Computed values

compound, case, method, remark, result
regular Si-O bond near the interface of monoclinic HfO2(001) on amorphous SiO2, "0.6 Å into the amorphous SiO2 from interface 1, total charge 0, reaction: Si-O + H2 → Si-H + H-O", RPBE, "one path at one site in one model; the bonds that change differ from those named; may include a change elsewhere in the stack; more than one step, with one saddle converged; not checked against measurements", energy of the transition state relative to the neutral site alone and H2 in the gas 2.66 eV
a regular Ge-Ge bond near the interface of GeO2 on Ge(001), "1.1 Å into the Ge from interface 1, total charge 0, reaction: Ge-Ge + H2 → Ge-H + H-Ge", RPBE, one path at one site in one model; not checked against measurements, energy of the transition state relative to the neutral site alone and H2 in the gas 3.11 eV; energy of the final state relative to the neutral site alone and H2 in the gas 1.70 eV
V_O near the a-Al2O3/β-Ga2O3(-201) interface, "6.0 Å into the β-Ga2O3 from interface 1, total charge 0, reaction: the O vacancy + H2 → 2 H on its cations", RPBE, one path at one site in one model; not checked against measurements, energy of the transition state relative to the neutral site alone and H2 in the gas 3.20 eV; energy of the final state relative to the neutral site alone and H2 in the gas 1.66 eV
an O vacancy near the interface of amorphous HfO2 on amorphous InGaZn4O7, "0.2 Å into the amorphous HfO2 from interface 1, total charge 0, reaction: the O vacancy + H2 → 2 H on its cations", HISS, "one path at one site in one model; more than one step, with one saddle converged; not checked against measurements", energy of the transition state relative to the neutral site alone and H2 in the gas 1.00 eV
regular Si-Ge bond near the interface of SiO2 on Ge(001), "0.2 Å into the amorphous SiO2 from interface 2, total charge 0, reaction: Si-Ge + H2 → Si-H + H-Ge", r2SCAN, one path at one site in one model; not checked against measurements, energy of the transition state relative to the neutral site alone and H2 in the gas 2.14 eV; energy of the final state relative to the neutral site alone and H2 in the gas 0.88 eV
regular Si-N bond near the interface of nitrided SiO2 on the polar faces of 4H-SiC, "0.3 Å into the amorphous SiO2 from interface 1, the Si face, (0001), of 4H-SiC against nitrided SiO2, total charge 0, reaction: Si-N + H2 → Si-H + H-N", HSE06, "one path at one site in one model; more than one step, with one saddle converged; not checked against measurements", energy of the transition state relative to the neutral site alone and H2 in the gas 2.47 eV
regular Si-Si bond near the interface of SiO2 on relaxed Si0.25Ge0.75(001), "0.7 Å into the Si0.25Ge0.75 from interface 2, total charge 0, reaction: Si-Si + H2 → Si-H + H-Si", r2SCAN, one path at one site in one model; a route with other bond changes is lower; not checked against measurements, energy of the transition state relative to the neutral site alone and H2 in the gas 2.97 eV
regular Al-O bond near the interface of Al2O3 on cation-terminated In0.5Ga0.5As(001), "1.3 Å into the amorphous Al2O3 from interface 1, the upper cation-terminated (001) face of In0.5Ga0.5As against Al2O3, total charge 0, reaction: among the atoms of Al-O + H2, a step that breaks Ga-O, O-Al, O-Al and H-H and forms Ga-H, In-O and O-H", HSE06, one path at one site in one model; a more direct path may be much lower; not checked against measurements, energy of the transition state relative to the neutral site alone and H2 in the gas 2.19 eV
O vacancy near the interface of amorphous Al2O3 on the (001) surface of bixbyite In2O3, "4.7 Å into the bixbyite In2O3 from interface 1, total charge 0, reaction: the O vacancy + H2 → 2 H on its cations", RPBE, one path at one site in one model; an end point may not be fully relaxed; not checked against measurements, energy of the transition state relative to the neutral site alone and H2 in the gas 2.31 eV; energy of the final state relative to the neutral site alone and H2 in the gas 1.16 eV
regular Al-O bond near the a-HfO2/a-Al2O3 interface, "0.3 Å into the amorphous Al2O3 from interface 2, total charge 0, reaction: among the atoms of Al-O + H2, a step that breaks H-H and forms Hf-H, Hf-H and O-H", r2SCAN, one path at one site in one model; a more direct path may be much lower; not checked against measurements, energy of the transition state relative to the neutral site alone and H2 in the gas 2.02 eV
an O vacancy near the interface of amorphous SiO2 on amorphous InGaZnO4, "3.1 Å into the amorphous InGaZnO4 from interface 2, total charge 0, reaction: the O vacancy + H2 → 2 H on its cations", HISS, "one path at one site in one model; an end point may not be fully relaxed; more than one step, with one saddle converged; not checked against measurements", energy of the transition state relative to the neutral site alone and H2 in the gas 1.29 eV
O-vacancy defect near the interface of an amorphous Al2O3 film on amorphous InGa3Zn2O8, "5.1 Å into the amorphous Al2O3 from interface 2, total charge 0, reaction: the O vacancy + H2 → 2 H on its cations", r2SCAN+rVV10, one path at one site in one model; not checked against measurements, energy of the transition state relative to the neutral site alone and H2 in the gas 1.26 eV; energy of the final state relative to the neutral site alone and H2 in the gas -0.42 eV
O vacancy near the interface of SiO2 on Si-strained Si0.75Ge0.25(001), "0.9 Å into the Si0.75Ge0.25 from interface 1, total charge 0, reaction: Si-Si + H2 → Si-H + H-Si", r2SCAN, one path at one site in one model; not checked against measurements, energy of the transition state relative to the neutral site alone and H2 in the gas 1.60 eV; energy of the final state relative to the neutral site alone and H2 in the gas -0.44 eV
regular Al-O bond near the a-Al2O3/a-InGaZnO4 interface, "0.8 Å into the amorphous Al2O3 from interface 2, total charge 0, reaction: Al-O + H2 → Al-H + H-O", r2SCAN+rVV10, one path at one site in one model; a doubtful saddle; no saddle lies above both ends; not checked against measurements, energy of the transition state relative to the neutral site alone and H2 in the gas 1.13 eV
O-vacancy defect near the interface of an amorphous HfO2 film on amorphous InGaZnO4, "1.5 Å into the amorphous HfO2 from interface 2, total charge 0, reaction: the O vacancy + H2 → 2 H on its cations", HISS, one path at one site in one model; not checked against measurements, energy of the transition state relative to the neutral site alone and H2 in the gas 1.33 eV; energy of the final state relative to the neutral site alone and H2 in the gas 0.05 eV
regular Si-O bond near the interface of HfO2/SiO2 on Si0.75Ge0.25(001) strained to Si, "0.5 Å into the amorphous SiO2 from interface 1, the upper (001) face of Si0.75Ge0.25 against SiO2, total charge 0, reaction: Si-O + H2 → Si-H + H-O", RPBE, one path at one site in one model; may include a change elsewhere in the stack; not checked against measurements, energy of the transition state relative to the neutral site alone and H2 in the gas 2.32 eV; energy of the final state relative to the neutral site alone and H2 in the gas 1.48 eV